Computed values

CdHgBeZnS4 in Cm
functional: PBE
CdHgZn2S4–CdHgBe2S4 mixing energy (P3m1 endmembers as reference): -1.225 meV/atom